DFT results

According to rev-vdW-DF2, Sc adatom on a free-standing 1H-TaS₂ monolayer containing a single top-layer S vacancy (where it lands from below) has a Bader charge of Sc of 1.57 e, a Hirshfeld moment of Sc of 0.00 μB, a net spin moment of 0 μB, a shortest Sc-S distance of 2.32 Å and a shortest Sc-Ta distance of 3.26 Å.

According to r²SCAN, Sc-doped wurtzite AlN with Sc on 27.1% of cation sites ((0001) film at 0% biaxial strain, one quasi-random Al35Sc13N48 cell, uniform polarization reversal through the layered hexagonal structure) (remark: not checked against measurements) has a switching barrier of 283.3 meV per formula unit and an energy of the reversed state relative to the start, with the dopants left in place of 3.0 meV per formula unit.